When randomly distributed Sn_Si substitutional defects in cobalt silicide CoSi2 in Fm-3m (2.9 per 100 lattice sites, or 4% of the Si sites) is calculated with LDA on PBEsol geometries, the density of states at the Fermi level is 0.33 states/(eV atom).
We ran ωB97M-V//ωB97X-D3(BJ) on the gas-phase dissociation SiH(NMe2)2⁺ → SiH(NMe2) + NMe2⁺ (rearranged) (remark: not checked against measurements) and found that its dissociation energy at 0 K is 2.50 eV.
When AlH3(N(CH3)3) adsorbed on Al-terminated RuAl(100) precovered with 1.9 dmbd per nm² (1.61 nm² cell, dmbd: 2,3-dimethylbutadiene) is calculated with optB88-vdW//rev-vdW-DF2 (remark: the same calculation in rev-vdW-DF2 missed its lab check on clean surfaces), the adsorption energy (negative if bound) is -2.12 eV.
When B on Si's site next to N on O's site in Si2N2O in Cmc21 (charge 0, spin 1, about C1 symmetry, nucleus: B with 4 N at 1.55 to 1.59 Å, part of the defect, 1.59 Å from the atom with the most spin) is calculated with PBEsol on HSE06 geometries, the isotropic ¹¹B hyperfine coupling a is -12.7 MHz, the axial ¹¹B hyperfine coupling b (A∥ = a + 2b) is 1.96 MHz, the quadrupole coupling eQVzz/h of ¹¹B is 0.64 MHz and the net spin on the atom (in its Voronoi cell) is -0.017 electrons.
We ran RPBE on rescaled r²SCAN geometries on one O atom captured by the Ta monovacancy in tantalum nitride Ta5N6 in P6_3/mcm (the lowest of the inequivalent Ta sites, O next to 2 Ta and 4 N) (remark: not checked against measurements; the real crystal is probably full of vacancies, unlike this ideal one; includes the vacancy's move to another kind of site; a site further from the vacancy may bind it more) and found that its binding energy of interstitial O to the vacancy (positive if they attract, without zero-point energy) is -0.06 eV and its binding energy of interstitial O to the vacancy (positive if they attract, with zero-point energy from r2SCAN) is -0.06 eV.
When a W_Ge center in Ge-I (at the measured lattice, charge -1, spin 1/2, about D2d symmetry, nucleus: W with 4 Ge at 2.44 to 2.45 Å, part of the defect and with the most spin) is calculated with DFT-HSE06 (remark: transition-metal guests' couplings missed their lab check; much of the isotropic part may be the PAW potential's error; the PAW potential made test molecules' isotropic parts too large; the orbital term is left out, and may be large; the isotropic part lacks core polarization; in a test radical the isotropic part was over 25% off the all-electron value), the principal ¹⁸³W hyperfine value (smallest in size) is -3.24 MHz, the principal ¹⁸³W hyperfine value (middle in size) is -58.4 MHz and the principal ¹⁸³W hyperfine value (largest in size) is -58.4 MHz.
We ran transition-state theory on rev-vdW-DF2//r²SCAN+rVV10 on the reaction O-H* + SiH3(NiPr2) → O-SiH3* + HNiPr2 (first ligand exchange) on Si0.5Ge0.5(100), with OH on each dimer's Si and H on its Ge, on alternate sides of the row (1.22 nm² cell) (remark: r2SCAN+rVV10 missed its lab check on barriers; one random arrangement of the alloy) and found that its log10 of the rate constant of crossing the barrier in s⁻¹ (from the adsorbed state, 100 °C) is 7.1, its log10 of the rate constant of crossing the barrier in s⁻¹ (from the adsorbed state, 200 °C) is 8.1, its log10 of the rate constant of crossing the barrier in s⁻¹ (from the adsorbed state, 300 °C) is 8.8 and its log10 of the rate constant of crossing the barrier in s⁻¹ (from the adsorbed state, 400 °C) is 9.3.
We ran harmonic transition-state theory on optB88-vdW//rev-vdW-DF2 on the reaction (CH3)2NNH2* → CH3N(CH2)NH2* + H* on Ru(0001) precovered with 9.8 O per nm² (1.02 nm² cell) (remark: the same calculation in rev-vdW-DF2 missed its lab check on clean surfaces' barriers; may be too fast, as any rise to the separated fragments isn't counted) and found that its log10 of the forward rate constant in s⁻¹ (200 °C) is 2.7, its log10 of the forward rate constant in s⁻¹ (300 °C) is 4.6 and its log10 of the forward rate constant in s⁻¹ (400 °C) is 6.0.
When an ordered monolayer of the carboxylic acid C7H5F9O2 (R-COOH → RCOO* + ½ H2, R = 1H,1H,2H,2H-perfluorohexyl) on pristine (110) facet of Ta (3.72 molecules per nm², 2 per cell) is calculated with rev-vdW-DF2 (remark: this kind of calculation missed its lab check; such tilts were far too large; a carboxylate has bent over, and binds through its carbon too), the mean tilt of the tails from the surface normal is 21 degrees.
When the reaction C2H4(g) → C2H4* (addition to dangling bonds; one C atom bonds to each site) at the two atoms of one dimer (bare C and bare C) on otherwise H-terminated diamond(001)-(2×1) surface (1.01 nm² cell) is calculated with rev-vdW-DF2//r²SCAN+rVV10 (remark: r2SCAN+rVV10 missed its lab check on barriers), the activation barrier (from the adsorbed state) is 1.57 eV, the transition-state energy (relative to the separated reactants) is 1.38 eV, the reverse barrier is 4.38 eV and the overall barrier (largest rise from any state to a later one) is 1.57 eV.
When InAlP2, P-4m2 phase, with 6.25% of P replaced by Ge (1.4 × 10^21 cm^-3) (ordered alloy, periodic array of neutral dopants, at the undoped r2SCAN lattice, no spin-orbit coupling) is calculated with DFT-r2SCAN (remark: not checked against measurements), the energy of the conduction valley at 0.21 of the way from Γ to Z relative to the band edge (undoped host) is 0.134 eV, the change on doping in the energy of the conduction valley at 0.21 of the way from Γ to Z relative to the band edge is 0.007 eV, the energy of the conduction valley at R relative to the band edge (undoped host) is 0.267 eV and the change on doping in the energy of the conduction valley at R relative to the band edge is 0.007 eV.
We ran DFT-r2SCAN on an O atom (bonded to 1 In and 3 Zn; 3.98 Å from the defect) at interstitial H (charge -1; as a hydroxyl; nearest metals In at 2.5 Å, In at 2.5 Å, Zn at 2.5 Å, In at 2.6 Å and In at 2.7 Å) in amorphous In-Ga-Zn oxide (In:Ga:Zn = 5:1:3) (remark: such values missed their lab check; a learned potential made the glass; it may ionize in a larger cell; metals trap two of the electrons, and in HSE06 such forms are almost never as stable as charge +1; includes a lasting rearrangement of the glass) and found that its quadrupole coupling C_Q of ¹⁷O is 2.07 MHz and its field-gradient asymmetry η is 0.28.